a free-standing (211) film of 5 cation layers cut from antipolar orthorhombic (Pbca) HfO2, indexed on a 10.0 × 5.2 × 5.0 Å cell, at +3% biaxial strain, bare | r2SCAN on r2SCAN+rVV10 geometries (remark: not checked against measurements) | surface energy (mean of both faces, relative to the equally strained crystal) 1.5 J/m² | energy relative to the bulk monoclinic (P21/c) phase without strain 545.8 meV per cation | energy of the equally strained crystal that it was cut from relative to the bulk monoclinic (P21/c) phase without strain 106.6 meV per cation | magnitude of the difference between its faces' vacuum levels 0.70 eV
a free-standing (010) film of 6 cation layers cut from polar orthorhombic (Pca21) Hf0.5Zr0.5O2, polar axis c, Hf and Zr in alternate planes, with 1 × (O added as a peroxide) on each face per 27 Å² cell | LDA on r2SCAN+rVV10 geometries (remark: not checked against measurements) | surface energy (mean of both faces, relative to the crystal and free O2 at 0 K) 2.0 J/m² | energy relative to the bulk monoclinic (P21/c) phase and free O2 at 0 K 595.1 meV per cation | energy of the crystal that it was cut from relative to the bulk monoclinic (P21/c) phase 43.3 meV per cation | energy change from the bare film (per O added as a peroxide, taking up O2, negative if favorable) -0.045 eV | magnitude of the difference between its faces' vacuum levels 0.09 eV
a free-standing (100) film of 8 cation layers cut from polar orthorhombic (Pca21) ZrO2, polar axis c, bare | one-shot HSE06 on r2SCAN+rVV10 orbitals and geometries (remark: not checked against measurements) | surface energy (mean of both faces) 1.4 J/m² | energy relative to the bulk monoclinic (P21/c) phase 339.2 meV per cation | energy of the crystal that it was cut from relative to the bulk monoclinic (P21/c) phase 62.4 meV per cation